formula & space group & theory & remark & formation enthalpy [eV/atom] \\
\hline
Pd$_2$NiGa & P4/mmm & DFT-HSE06 & - & -0.54 \\
AgNi2Ga & P4/mmm & DFT-PBEsol & - & -0.13 \\
Na5H4F & R-3m & DFT-PBEsol & - & -0.71 \\
Ba4Li3AgP4 & Imm2 & PET-OMat-S+D3(BJ) (machine-learned potential) & - & -0.90 \\
AgAuIn4 & P4/mmm & DFT-PBEsol & - & -0.14 \\
MoNi$_6$Al & P4/mmm & DFT-r2SCAN & - & -0.22 \\
W$_3$Se$_2$Te$_4$ & P3m1 & DFT (LDA) & - & -0.23 \\
In4Sn2SeS & I-4 & DFT-PBEsol & - & -0.18 \\
Mg$_2$Ge$_3$ & Pnnm & DFT-PBEsol & - & 0.03 \\
Hf$_4$SiC$_2$S & P$\bar{6}$m2 & DFT-PBEsol & - & -1.14 \\
BiGaF6 & R-3 & DFT-r2SCAN & - & -2.72 \\
Ca$_4$MgTe$_5$ & R$\bar{3}$m & GAM & - & -1.03 \\
SrYAu2Ga2 & P-3m1 & DFT-HSE06 & doubtful: it includes the strain energy of another functional's geometry & -0.79 \\
ordered Hf$_{0.5}$Zr$_{0.5}$Ni$_2$ & F$\bar{4}$3m & MACE-MPA-0 (machine-learned potential) & - & -0.45 \\
Co4Ni2Al3In3 & I4/mmm & AM05 & doubtful: it includes the strain energy of another functional's geometry & -0.24 \\
Cs$_2$Ga$_2$BiAsO & Cm & r²SCAN+rVV10 & - & -0.88 \\
TiCoSi & P4/nmm & SevenNet-l3i5 (machine-learned potential) & - & -0.78 \\
Mn5Fe3N2 & I4/mmm & MS-B86bl & - & -0.05 \\
Y$_3$LuAl$_4$ & Im$\bar{3}$m & DFT-r2SCAN & - & -0.45 \\
TiMoNi & Fmmm & DFT-r2SCAN & - & -0.18 \\
Sr$_4$Ir$_2$Pt$_2$C$_3$N & Fmmm & DFT-PBEsol & - & -0.29 \\
Bi$_2$ZrO$_5$ & Cmc2$_1$ & DFT-r2SCAN & - & -2.09 \\
Ag$_2$GaSn & P4/mmm & SCAN+rVV10 & - & 0.11 \\
Ta$_3$Mo$_2$Rh & P4/mmm & SG4 & doubtful: it includes the strain energy of another functional's geometry & -0.28 \\